Computed values

SiOCH3 on Si-terminated NbSi2(10-12) / r²SCAN+rVV10//rev-vdW-DF2 (remark: the same calculation in rev-vdW-DF2 missed its lab check) / ΔE_f [CH4(g)/H2O(g)/SiH4(g)/H2(g) reference] -0.41 eV
bixbyite diindium trioxide in Ia-3, substitutional Co on the In site (Co_In), charge 0, spin 2, on the In site with 6 O at a mean 2.18 Å, about S6 symmetry, nucleus: Co with 6 O at 2.06 to 2.08 Å, part of the defect and with the most spin / HSE / net spin within the atom's Voronoi cell 3.234 electrons / p-orbital spin population in the atom's PAW sphere 0.002 electrons / d-projected spin magnetization within the atom's PAW sphere 3.204 electrons
baddeleyite (zirconium(IV) oxide), substitutional Ti on the Zr site (Ti_Zr) / r²SCAN (remark: this charge state isn't settled) / Bader charge on Ti for defect charge state q = +2 2.34 e
amorphous-phase HfAl2O5, reaction Al-O + HF → Al-F + H-O of one molecule with one Al-O bond, one bond chosen as representative, 1.82 Å long, coordination 5 O at the attacked Al and 3 Al at the leaving O, angles to the bond at that O 98° and 132° / PBE0-D3(BJ) on r²SCAN+rVV10 geometries (remark: the same calculation in r2SCAN+rVV10 missed its lab check on reaction energies; a learned potential made the glass; other bonds change too; the search is unsure in glasses with a metal; the molecule splits at another bond first; the attacked bond doesn't fully break) / energy of the product minus that of the free molecule plus the empty glass -0.22 eV
gas-phase ion-pair formation e⁻ + Nb(OEt) → Nb⁺ + OEt⁻ + e⁻ / PBE0-D3(BJ)//ωB97X-D3(BJ) (remark: not checked against measurements; an atom's spin-orbit lowering may be too small) / E_th (thermochemical, 0 K) 9.43 eV
oxidation of the Ge–Ge bond in the germanium cluster model GeHF2–GeH3 by HO2⁻ in aqueous solution, reactants plus 3 explicit H2O, etchant conc. 1 M, multistep oxidative route / LC-ωPBE-D3(BJ)/SMD//B3LYP-D4 (remark: this method missed its lab check) / ΔG_RC relative to isolated reactants (T = 25 °C) 22.2 kJ/mol / free energy of the adduct intermediate relative to the isolated reactants at 25 °C -24.2 kJ/mol / Gibbs free energy change from the separate reactants to transition state 2 (Ge–O bond formation, Ge–Ge and O–O bond rupture, H transfer) at 25 °C 88.8 kJ/mol / product-complex free energy at 25 °C, referenced to the free reactants -422.0 kJ/mol
wurtzite Al0.67Sc0.33N with P on 8.33% of the anion sites, stress-free, one quasi-random Al32Sc16P4N44 cell, uniform polarization reversal through the layered hexagonal structure / r²SCAN (remark: the same calculation in r2SCAN+rVV10 missed its lab check; real films switch at far lower fields) / intrinsic coercive field for forward switching, from the steepest slope of the energy path 23.7 MV/cm / intrinsic coercive field from the maximum slope of the switching path, backward 23.3 MV/cm
gas-phase dissociation Ni(MeCp)F → NiF + MeCp / ωB97M-V//ωB97X-D3(BJ) (remark: not checked against measurements) / D_0 3.49 eV
gas-phase dissociative ionization e⁻ + Htfac → CF3C(OH)CHCO + CH3⁺ + 2 e⁻, parent molecule: trifluoroacetylacetone (enol) / ωB97M-V//ωB97X-D3(BJ) / E_th (thermochemical, 0 K) 13.62 eV
clean Si(001)-(2×1) capped with a single atomic layer of Ge, reaction As (adatom) + Ge (top layer) → As (top layer) + Ge (adatom) (an adatom's exchange into the top layer), cell cross-section 2.36 nm² parallel to the surface / transition-state theory on rev-vdW-DF2//r²SCAN+rVV10 (remark: not checked against measurements) / log10[k(400 °C)/s⁻¹] 8.6 / log10[k(600 °C)/s⁻¹] 9.6 / log10[k(800 °C)/s⁻¹] 10.2 / log10[k(1000 °C)/s⁻¹] 10.6
rutile-phase TiO2 with 1 substitutional Zr on the Ti sublattice per 8-formula-unit supercell, (110) film clamped to the lattice of IrO2, space group P1, the ideal rutile cell's axes a ≤ b, single domain at 0 K and fixed strain / LDA (remark: the same calculation in r2SCAN+rVV10 missed its lab check; for one orientation of the dopants; the cell is polar, so this may be a frozen ferroelectric's response; undoped rutile TiO2 comes out much too soft) / out-of-plane dielectric constant between fields of ±1 MV/cm 168 / change in out-of-plane polarization from 0 to 1 MV/cm, for the stiffer sign of the field 12.83 μC/cm2 / energy density ∫E dP on charging to 1 MV/cm in the stiffer of the two out-of-plane directions 6.02 J/cm³
wurtzite zinc monoxide, N in an interstitial position (N_i), net magnetization 2 μB (q = +1), 1 μB (q = 0) / HISS (remark: such barriers missed their lab check, and real ones can be far lower) / electron capture barrier E_b (classical, CCD, initial charge state q = +1) 0.02 eV / electron capture barrier from Marcus theory (initial charge state +1) 0.02 eV / classical barrier to hole trapping by the defect in charge state 0, from configuration-coordinate curves 0.39 eV / activation barrier for capture of a hole at charge 0, Marcus model 0.25 eV
MgO in Fm-3m, (211) surface, 15.4 Å slab, with a stepped cut in a cell of 5.93 × 7.27 Å, for the Mg atom 1.35 Å below the outermost atom / r²SCAN / QTAIM atomic charge 1.68 e / minimum Mg-O distance 1.992 Å
underdense amorphous InGaZnO4 of density 5.24 g/cm³, Zn atom (neighbours O at 1.84, 1.86, 2.07 and 2.13 Å; nearest metal Zn at 3.13 Å; 2.41 Å from the defect) at interstitial H (charge +1; as a hydroxyl; nearest metals Zn at 2.4 Å, Zn at 2.5 Å, In at 2.7 Å, Ga at 3.5 Å and In at 3.6 Å) / LAK ΔSCF on r²SCAN geometries (remark: not checked against measurements; a learned potential made the glass; without the cell's charged background, about 0.2 eV higher per unit of positive charge) / zinc 2p core-level binding energy minus its mean value in the film without defects -0.05 eV
amorphous In-Zn oxide (In:Zn = 1:5), Zn atom (bonded to 4 O at 1.92 to 2.07 Å), defect-free, quenched sample 2 / LAK on r²SCAN geometries (remark: such values missed their lab check; a learned potential made the glass) / C_Q (e²qQ/h) of ⁶⁷Zn 30.4 MHz
C (carbon) in Fd-3m, substitutional S solute on the C site at a coherent (111) twin boundary, net charge 0 e / r²SCAN (remark: not checked against measurements) / E_seg at the site nearest the fault plane, negative for binding -0.406 eV / change in fault energy per 1% of sites, estimated for a dilute random solid solution 15.2 mJ/m²